hexagonal Al3Ta2Hf2 (21-31) (P6/mmm, no. 191) by r2SCAN => work function Φ 4.1 eV
TaGe2 (P6222) by the RPA on formation and cohesion (on r2SCAN's orbitals) => E_coh (RPA) 5.51 eV per atom, compound formation energy from RPA total energies -0.24 eV per atom
trigonal Zn2GdBaGe2 (10-12) (P-3m1, no. 164) by r2SCAN => work function Φ 3.4 eV
cubic Be3ZnSe4 (P-43m, no. 215) by TASK => calculated direct–fundamental bandgap difference (TASK) 0.00 eV